Computed values

- Sr5SnSe6 (#12): r²SCAN+rVV10 √⟨u²⟩ per Cartesian component for Sr at 298 K 0.100 Å, √⟨u²⟩ per Cartesian component for Sn at 298 K 0.126 Å, √⟨u²⟩ per Cartesian component for Se at 298 K 0.101 Å
- CsDyS2 (#166): r²SCAN+rVV10 √⟨u²⟩ per Cartesian component for Cs at 298 K 0.124 Å, √⟨u²⟩ per Cartesian component for Dy at 298 K 0.086 Å, √⟨u²⟩ per Cartesian component for S at 298 K 0.092 Å
- Al2TeSe4 (#87): r²SCAN+rVV10 √⟨u²⟩ per Cartesian component for Al at 298 K 0.105 Å, √⟨u²⟩ per Cartesian component for Te at 298 K 0.110 Å, √⟨u²⟩ per Cartesian component for Se at 298 K 0.103 Å
- Cs2SrPuO6 (#225): r2SCAN √⟨u²⟩ per Cartesian component for Cs at 298 K 0.106 Å, √⟨u²⟩ per Cartesian component for Sr at 298 K 0.086 Å, √⟨u²⟩ per Cartesian component for Pu at 298 K 0.069 Å, √⟨u²⟩ per Cartesian component for O at 298 K 0.113 Å